Computed values

VSn2 [P6222] | BLYP | total magnetic moment per atom 0.2 Bohr magnetons per atom
AgCd2GaO4 [Aem2] | r2SCAN meta-GGA | formation energy -1.2 eV per atom
Ag3CuMo2Pd10 [Amm2, #38] | HSE06 hybrid DFT | DOS near E_F (about ±0.4 eV) 0.519 states/eV per atom
IrTaZn2 [F-43m, #216], Ni substituting for Zn (next to 4 Ir and 4 Zn), 1 in 16 | MACE-MPA-0 (machine-learned potential) | substitutional energy 0.2 eV
Mn5NiS8 [I-4m2, #119], Fe substituting for Mn (4-fold site), 1 in 10 | GGA-PBEsol | unit-cell parameter a 6.681 Å | lattice parameter c 9.465 Å | average distance from the impurity site to the 4 nearest atoms 2.119 Å | change in cell volume per atom -0.892 %
KMg2Cd2As3 [R-3m] | HSEsol | calculated width of the largest electronic gap close to E_F 0.780 eV | calculated HOMO-LUMO gap 0.780 eV
AsSTh(101) [P4/nmm, #129], 10.7 Å film | HSE06 hybrid DFT (remark: doubtful: it includes the strain energy of another functional's geometry) | γ_surf 0.8 J/m^2
BaBi2Mn2 [I4/mmm, #139] | HSEsol (remark: not the ground state) | total magnetic moment per atom 1.9 Bohr magnetons per atom
Mo5Sc(010) [Cmmm, #65], 9.6 Å film | r2SCAN meta-GGA | DOS near E_F (about ±0.2 eV) 1.450 states/eV per atom
BBe2H3O5 [P1, #1], neutral vacancy on the O sublattice (site 2 of 5), 33-atom cell | r2SCAN+D3(BJ) | maximum host-atom displacement Δr_max 0.180 Å
AsCdCs2MgSb [I2_12_12_1, #24] | r2SCAN meta-GGA | hole effective mass m_h* harmonically averaged over directions 0.483 m0 | polycrystalline shear modulus in the Voigt-Reuss-Hill approximation 12.74 GPa | isotropic Young's modulus in the Voigt–Reuss–Hill (VRH) scheme 31.44 GPa | excess enthalpy over a mechanical mixture of P-4m2 Cs2MgCdAs2 and P-4m2 Cs2MgCdSb2 10.31 meV/atom | Poisson's ratio from the Hill-averaged bulk and shear moduli 0.234 | polycrystalline longitudinal elastic wave velocity v_l 2.757 km/s
As3SiTi2 [P-4m2, #115], Ta substituting for Ti, 1 in 8 | GGA-PBEsol | substitutional energy 0.6 eV